Calculated properties

MACE-MPA-0 (machine-learned potential) run on orthorhombic GaSc2BN4 [Aem2] finished: volume = 11.0 Å³/atom
DFT (PBE) run on (1 1 0)-oriented cubic MoNiSi surface [F-43m], thickness t = 9.9 Å finished: magnetic moment = 0.31 μB/atom
r2SCAN meta-GGA run on orthorhombic ordered Zr0.5Ti0.5Si [Pmn21] finished: formation energy = -0.88 eV/atom
r2SCAN meta-GGA run on rhombohedral ordered Ge0.5Si0.5CrTe3 [R3], freestanding sheet, 2-layer stack finished: electron affinity = 4.51 eV
DFT (PBE) run on hexagonal Li3P [P63/mmc], (11-20) surface, 4.2 Å film finished: surface energy = 0.58 J/m2
DFT (PBEsol) run on tetragonal C3Si [P-4m2], neutral antisite Si on the C sublattice (next to 2 C and 2 Si), +1% biaxial (001) strain, 32-atom supercell, Si-rich conditions finished: formation energy = 3.39 eV
SevenNet-l3i5+D3(BJ) (machine-learned potential) run on orthorhombic PAsO4 [Pnma], freestanding sheet, 2-layer stack finished: cleavage energy = 0.89 J/m2
DFT (PBEsol) run on orthorhombic CaZrS3 [Pnma], P substitutional on S (next to 2 Zr), 1/24 substitution finished: lattice constant a = 8.062 Å, lattice constant b = 3.710 Å, lattice constant c = 13.93 Å, mean distance from the doped site to its 2 nearest neighbours = 2.576 Å, change in volume per atom = -0.467 %
vdW-DF2 run on (1 1 1)-oriented AuCu3-type LaBi3 surface, thickness t = 8.7 Å finished: work function = 3.98 eV
DFT (PBE) run on monoclinic NaAgN2O4 [Cm], C substitutional on N (site 2 of 2), 25% C doping finished: net spin moment of the cell = 1 μB, largest spin moment on one atom = 0.256 μB
DFT (PBE) run on monoclinic ordered In0.2Ga0.4Al0.4Sb [Cm] finished: lattice constant a = 7.721 Å, lattice constant b = 4.458 Å, lattice constant c = 18.38 Å
r2SCAN+D3(BJ) run on monoclinic Sn5ZnO6 [Pm], freestanding sheet, 2-layer stack finished: mean distance to the nearest neighbour = 2.124 Å, height between the outermost atoms = 7.345 Å, mean spacing of the layers = 4.854 Å